Simulation summary

At the r²SCAN level, NiZnAs (P4/nmm) shows a G of 50 GPa and a Young's modulus of elasticity of 132 GPa.
According to r²SCAN, Sc₄As₂O (I4/mmm) has a G of 58 GPa and a Young's modulus of elasticity of 147 GPa.
At the r²SCAN level, WIr (Pnma) shows a G of 188 GPa and a Young's modulus of elasticity of 480 GPa.
At the PBEsol level, MgZn₂F₆ (P4₂/mnm) shows a G of 40 GPa and a Young's modulus of elasticity of 107 GPa.